Within B2GP-PLYP-D3(BJ)//ωB97X-D3(BJ), the gas-phase dissociative ionization e⁻ + ZrCp(NH2)3 → Zr(NH2)3⁺ + Cp + 2 e⁻ (remark: not checked against measurements) is found to have a 0 K thermochemical threshold energy of 10.02 eV.
Within harmonic transition-state theory on rev-vdW-DF2, the reaction OOH* → OH* + O* on Ru(0001) (remark: this method missed its lab check on barriers; the path may not begin at the reactant's pose; no saddle was found on the path) is found to have a log10 of the reverse reaction rate per site in s⁻¹ at unit coverages and 300 °C of -18.0.
Within RPBE on r²SCAN+rVV10 geometries, one Ti atom on a free-standing pristine TiS2 monolayer with the octahedral 1T structure (remark: not checked against measurements) is found to have an energy barrier for passing through the monolayer from the landing site of 1.74 eV.
HCl adsorbed on amorphous SiO2 with 4.1 OH per nm² (coverage 0.69 per nm², intact) was studied in r²SCAN+rVV10 (remark: one small patch, and a learned potential made the glass; the surface is metastable, as it has a lower form), where its deformation energy of the surface equals 0.08 eV, its deformation energy of the adsorbate equals 0.05 eV, its interaction energy between the distorted adsorbate and distorted surface equals -0.65 eV, its nonlocal dispersion component of E_ads equals -0.09 eV, its change in zero-point energy upon adsorption equals 0.06 eV and its ω_max of the adsorbate (harmonic) equals 2176 cm⁻¹.
C on O's site next to C on O's site in monoclinic HfO2 in P21/c (charge +2, at a 3-fold site of O, C1 symmetry, local vibrational mode: the only one, mainly a stretch of C-C) was studied in r2SCAN meta-GGA, where its fraction of the mode's kinetic energy on the other of the two defect C atoms equals 0.50 and its kinetic energy distribution (KED) fraction for one of the two C atoms in the defect equals 0.50.
An O vacancy (charge +1; the missing O was bonded to 1 In, 1 Ga and 1 Zn; nearest metals Ga at 1.7 Å, Zn at 2.0 Å, In at 2.1 Å, In at 3.3 Å and Zn at 3.4 Å) in amorphous oxide with a metal composition of In:Ga:Zn = 2:1:2 was studied in HSE06 on r²SCAN geometries (remark: not checked against measurements; a learned potential made the glass; the structure isn't a minimum in HSE06; this form is never the stable one in HSE06), where its square root of the second central moment of the full EPR spectrum due to In, Ga and H hyperfine interactions equals 51.7 mT, its RMS field spread σB of the whole In, Ga and H EPR hyperfine pattern about its center of gravity (largest single-nucleus contribution excluded) equals 23.1 mT and its fractional spin participation ratio in a supercell of approximately 160 atoms equals 0.059.
Within HSE06 hybrid DFT, an O vacancy near where SiO2 meets the (11-20) face of 4H-SiC (a-SiO2 side, 2.2 Å from interface 2, site with 2 Si nearest neighbors) (remark: one site in one model; this method missed its lab check) is found to have a Fermi-contact term A_iso for Si-29, atom of highest spin density, q = +1 of -899.9 MHz.
The reaction Si-C + HF → Si-F + H-C of one molecule with one Si-C bond in hydrogenated amorphous silicon carbide (SiC:H) with 42% H (modelled as Si40C44H60) (at one 1.92 Å bond picked as typical, with the attacked Si bonded to 4 C, and the leaving C to 2 H and 2 Si at angles of 103°, 109° and 120° to the bond) was studied in r²SCAN+rVV10 (remark: barely checked against measurements; the glass is a bond-switching model; probably about 0.2 eV too low, to judge by coupled cluster on molecules; the highest of 2 saddles), where its transition-state energy relative to the gas-phase molecule and pristine glass equals 1.96 eV and its activation energy relative to the molecule's lowest-energy state next to the bond equals 1.56 eV.
the neutral Br loss channel in DEA to gaseous COBr2 leaving COBr⁻ as a loosely bound complex was studied in CCSD(T)//ωB97X-D3(BJ) (remark: not checked against measurements), where its 0 K thermochemical threshold energy equals -1.24 eV.
MoCl5 adsorbed on a full inhibitor layer of (dimethylamino)trimethylsilane (bound by SiMe3(NMe2) + H* → SiC3H9* + C2H7N; 2.7 per nm²), less one molecule per cell, on amorphous Al2O3 surface with an OH density of 7.2 nm⁻² (supercell area 1.11 nm², p_gas = 10 Pa) was studied in transition-state theory on r²SCAN+rVV10 (remark: not checked against measurements; one patch of a glass that a learned potential made; the slab has a lower form; with estimated vibrations), where its log10 of the equilibrium site occupancy (fraction of sites) by the intact molecule at 400 °C, neglecting reactions equals -2.2.
Within DFT-LDA, rutile TiO2 with 2 Al for Ti and 1 O vacancy in 16 formula units (lowest arrangement found, (110) film strained 50% of the way to the lattice of SnO2, space group Cm, the ideal rutile cell's axes a ≤ b) (remark: not checked against measurements; the rutile cell can't hold a distortion that may lower it; for one orientation of the dopants) is found to have a unit-cell dimension a of 4.531 Å, a b-axis length of 4.531 Å, a unit-cell edge length c of 3.052 Å, a volume per formula unit of 31.31 Å^3 and a maximum angular distortion of the unit cell from 90° of 1.5 °.
C54 TiSi2 with Zn substituted on Ti sites at the (011) twin boundary (1.13 nm² of boundary area per solute atom, cell axes in order of increasing length a, b, c) was studied in GGA-PBEsol (remark: not checked against measurements), where its minimum segregation energy over all sites, relative to a substitutional site in bulk TiSi2 (negative if bound) equals -0.60 eV.
the reaction of adsorbed MoCl5 with adsorbed AlH3 to form adsorbed AlH3Cl and MoCl4 on Mo(110) was studied in harmonic transition-state theory on RPBE//rev-vdW-DF2 (remark: a bond is so stretched that an adsorbate may be little more than its pieces; only an estimate, as no saddle converged), where its log10 of the reverse reaction rate per site in s⁻¹ at unit coverages and 300 °C equals -2.1.
Al on Ru's site in amorphous Ru37Ta37N26 (mean over sites) was studied in r2SCAN meta-GGA (remark: not checked against measurements; a learned potential made the glass; only 2 sites gave a value), where its substitution energy relative to bulk Al and bulk Ru equals -0.45 eV.
An H atom (neighbours Zn at 1.75 Å (which has 3 O), Zn at 1.80 Å (4 O); nearest O at 2.55 and 2.75 Å) at interstitial H (charge -1; as H on metal; nearest metals Zn at 1.7 Å, Zn at 1.8 Å, Zn at 2.7 Å, Zn at 3.1 Å and Zn at 3.2 Å) in amorphous oxide with a metal composition of In:Ga:Zn = 5:1:6 was studied in LAK on r²SCAN geometries (remark: such values missed their lab check, which had only other elements; a learned potential made the glass; usually not the lowest form at this charge; the sign means little, as η is near 1), where its ²H quadrupole coupling constant C_Q equals -0.032 MHz and its electric-field-gradient (EFG) asymmetry η equals 0.95.
solid W(C5H15N2Si)(NtBu)2Br (C5H15N2Si has SMILES CN(C)[N-][Si](C)(C)C) (type: molecular crystal, space group: P21/c, Z (primitive): 4, model: ordered (actual crystal disordered)) was studied in r²SCAN+rVV10//rev-vdW-DF2 (remark: the same calculation in rev-vdW-DF2 missed its lab check on differences between like compounds), where its vibrationless sublimation energy Δ_subE at 0 K equals 118.6 kJ mol⁻¹ and its ΔH_sub(298 K) estimated as ΔE_static − 2RT equals 113.6 kJ mol⁻¹.